Calculated properties

alpha-quartz GeO$_2$ (space group P3$_1$21, #152), F-for-O substitution adjacent to an Y-for-Ge substitution, most stable geometry for each charge state; r2SCAN (remark: not checked against measurements); minimum eigenvalue of the elastic dipole tensor P(q = -2), electron chemical potential at the VBM (positive for a defect that expands the host) 0.9 eV; middle eigenvalue of the elastic dipole tensor, charge state -2, E$_F$ at the valence band maximum (positive for lattice expansion) 3.6 eV; P$_{max}$(q = -2, E$_F$ = E$_{VBM}$), largest eigenvalue of the elastic dipole tensor (positive = expansion) 10.7 eV
θ-Al$_2$O$_3$ (space group C2/m, #12), Zn interstitial, at the lowest point of the migration energy curve; r2SCAN (remark: a rival form or path lies close; not checked against measurements); minimum principal component of the elastic dipole tensor for q = 0 (positive = expansive) 15.8 eV; median of the three elastic dipole tensor eigenvalues for the defect with charge 0 (positive when the crystal tends to expand) 21.5 eV; maximum eigenvalue of the elastic dipole tensor P$_{ij}$ for q = 0 (positive = expansive) 27.4 eV
cubic GaP, Mg-for-Ga substitution adjacent to a Te-for-P substitution, most stable geometry for each charge state; HSE06 (remark: not checked against measurements); minimum principal component of the elastic dipole tensor for q = 0 (positive = expansive) 9.7 eV; median of the three elastic dipole tensor eigenvalues for the defect with charge 0 (positive when the crystal tends to expand) 12.4 eV; maximum eigenvalue of the elastic dipole tensor P$_{ij}$ for q = 0 (positive = expansive) 12.4 eV
Si-I, Sb–vacancy pair, most stable geometry for each charge state; DD-r2SCAN (remark: the spin is unsure); minimum eigenvalue of the elastic dipole tensor P(q = -1), electron chemical potential at the VBM (positive for a defect that expands the host) -22.3 eV; middle eigenvalue of the elastic dipole tensor, charge state -1, E$_F$ at the valence band maximum (positive for lattice expansion) 0.8 eV; P$_{max}$(q = -1, E$_F$ = E$_{VBM}$), largest eigenvalue of the elastic dipole tensor (positive = expansion) 0.8 eV
m-ZrO$_2$, Nb-for-Zr substitution adjacent to an O-site vacancy, most stable geometry for each charge state; r2SCAN (remark: the supercell may bias an open shell's anisotropy; not checked against measurements); minimum principal component of the elastic dipole tensor for q = 0 (positive = expansive) -5.9 eV; median of the three elastic dipole tensor eigenvalues for the defect with charge 0 (positive when the crystal tends to expand) -3.7 eV; maximum eigenvalue of the elastic dipole tensor P$_{ij}$ for q = 0 (positive = expansive) -2.8 eV
HfO2 (space group Pca21), Ti on Hf's site next to interstitial H, in its lowest form at each charge; HSE06 (remark: the supercell may bias an open shell's anisotropy; not checked against measurements); minimum principal component of the elastic dipole tensor for q = 0 (positive = expansive) -3.2 eV; median of the three elastic dipole tensor eigenvalues for the defect with charge 0 (positive when the crystal tends to expand) -0.1 eV; maximum eigenvalue of the elastic dipole tensor P$_{ij}$ for q = 0 (positive = expansive) 2.3 eV
wurtzite GaN (space group P63mc), Be on Ga's site next to a vacancy of Ga, in its lowest form at each charge; r2SCAN (remark: not checked against measurements); minimum eigenvalue of the elastic dipole tensor P(q = -2), electron chemical potential at the VBM (positive for a defect that expands the host) -8.7 eV; middle eigenvalue of the elastic dipole tensor, charge state -2, E$_F$ at the valence band maximum (positive for lattice expansion) -5.7 eV; P$_{max}$(q = -2, E$_F$ = E$_{VBM}$), largest eigenvalue of the elastic dipole tensor (positive = expansion) -1.0 eV
monoclinic Ga$_2$O$_3$, Be-for-Ga substitution adjacent to a Hf-for-Ga substitution, most stable geometry for each charge state; HSE06 (remark: not checked against measurements); minimum principal component of the elastic dipole tensor for q = 0 (positive = expansive) -2.2 eV; median of the three elastic dipole tensor eigenvalues for the defect with charge 0 (positive when the crystal tends to expand) -1.3 eV; maximum eigenvalue of the elastic dipole tensor P$_{ij}$ for q = 0 (positive = expansive) -0.4 eV
α-quartz SiO$_2$, Zr-for-Si substitution adjacent to interstitial O, most stable geometry for each charge state; HSE06 (remark: not checked against measurements); minimum principal component of the elastic dipole tensor for q = 0 (positive = expansive) 1.8 eV; median of the three elastic dipole tensor eigenvalues for the defect with charge 0 (positive when the crystal tends to expand) 7.5 eV; maximum eigenvalue of the elastic dipole tensor P$_{ij}$ for q = 0 (positive = expansive) 9.4 eV
sinoite (Si$_2$N$_2$O), C-for-N substitution adjacent to a H interstitial, most stable geometry for each charge state; HSE06 (remark: not checked against measurements); minimum principal component of the elastic dipole tensor for q = 0 (positive = expansive) 0.0 eV; median of the three elastic dipole tensor eigenvalues for the defect with charge 0 (positive when the crystal tends to expand) 2.4 eV; maximum eigenvalue of the elastic dipole tensor P$_{ij}$ for q = 0 (positive = expansive) 4.3 eV
beta-Si$_3$N$_4$, Hf-for-Si substitution adjacent to a Mg-for-Si substitution, most stable geometry for each charge state; HSE06 (remark: not checked against measurements); minimum principal component of the elastic dipole tensor for q = 0 (positive = expansive) 17.2 eV; median of the three elastic dipole tensor eigenvalues for the defect with charge 0 (positive when the crystal tends to expand) 24.9 eV; maximum eigenvalue of the elastic dipole tensor P$_{ij}$ for q = 0 (positive = expansive) 43.8 eV
rutile SnO2 (space group P42/mnm), F on O's site next to Zn on Sn's site, in its lowest form at each charge; DD-r2SCAN (remark: not checked against measurements); minimum eigenvalue of the elastic dipole tensor P(q = -1), electron chemical potential at the VBM (positive for a defect that expands the host) -0.5 eV; middle eigenvalue of the elastic dipole tensor, charge state -1, E$_F$ at the valence band maximum (positive for lattice expansion) 1.0 eV; P$_{max}$(q = -1, E$_F$ = E$_{VBM}$), largest eigenvalue of the elastic dipole tensor (positive = expansion) 5.5 eV
c-In$_2$O$_3$, N-for-O substitution adjacent to a Zn-for-In substitution, most stable geometry for each charge state; HSE06 (remark: the supercell may bias an open shell's anisotropy; not checked against measurements); minimum eigenvalue of the elastic dipole tensor P(q = +2), electron chemical potential at the VBM (positive for a defect that expands the host) 1.4 eV; middle eigenvalue of the elastic dipole tensor, charge state +2, E$_F$ at the valence band maximum (positive for lattice expansion) 6.1 eV; P$_{max}$(q = +2, E$_F$ = E$_{VBM}$), largest eigenvalue of the elastic dipole tensor (positive = expansion) 9.4 eV
Au (space group Fm$\bar{3}$m, #225), substitutional Be dopant; PBEsol (remark: this method missed its lab check); lowest principal value of the force dipole tensor (positive when it dilates the crystal) -5.8 eV; P$_2$, elastic dipole tensor eigenvalue with P$_1$ ≤ P$_2$ ≤ P$_3$ (positive for expansion) -5.8 eV; P$_1$ (elastic dipole principal values ordered P$_1$ ≥ P$_2$ ≥ P$_3$, positive for dilatation of the crystal) -4.9 eV
rhombohedral LaAlO$_3$, F-for-O substitution adjacent to a La-site vacancy, most stable geometry for each charge state; HSEsol (remark: rough, as the host's stress is far from linear; the supercell may bias an open shell's anisotropy; not checked against measurements); minimum eigenvalue of the elastic dipole tensor P(q = -1), electron chemical potential at the VBM (positive for a defect that expands the host) -3.9 eV; middle eigenvalue of the elastic dipole tensor, charge state -1, E$_F$ at the valence band maximum (positive for lattice expansion) -0.1 eV; P$_{max}$(q = -1, E$_F$ = E$_{VBM}$), largest eigenvalue of the elastic dipole tensor (positive = expansion) 2.9 eV
cubic BAs (space group F-43m), interstitial N, in the lowest form on its migration path; r2SCAN (remark: not checked against measurements); minimum eigenvalue of the elastic dipole tensor P(q = +1), electron chemical potential at the VBM (positive for a defect that expands the host) 2.5 eV; middle eigenvalue of the elastic dipole tensor, charge state +1, E$_F$ at the valence band maximum (positive for lattice expansion) 8.3 eV; P$_{max}$(q = +1, E$_F$ = E$_{VBM}$), largest eigenvalue of the elastic dipole tensor (positive = expansion) 23.7 eV
diamond (C), substitutional Be dopant adjacent to interstitial C, most stable geometry for each charge state; HSEsol (remark: the spin is unsure); minimum eigenvalue of the elastic dipole tensor P(q = -2), electron chemical potential at the VBM (positive for a defect that expands the host) 8.0 eV; middle eigenvalue of the elastic dipole tensor, charge state -2, E$_F$ at the valence band maximum (positive for lattice expansion) 43.5 eV; P$_{max}$(q = -2, E$_F$ = E$_{VBM}$), largest eigenvalue of the elastic dipole tensor (positive = expansion) 68.1 eV
cubic Sc$_2$O$_3$ (space group Ia$\bar{3}$, #206), Al-for-Sc substitution adjacent to a Zr-for-Sc substitution, most stable geometry for each charge state; r2SCAN (remark: not checked against measurements); minimum eigenvalue of the elastic dipole tensor P(q = -1), electron chemical potential at the VBM (positive for a defect that expands the host) -5.0 eV; middle eigenvalue of the elastic dipole tensor, charge state -1, E$_F$ at the valence band maximum (positive for lattice expansion) -2.5 eV; P$_{max}$(q = -1, E$_F$ = E$_{VBM}$), largest eigenvalue of the elastic dipole tensor (positive = expansion) -0.7 eV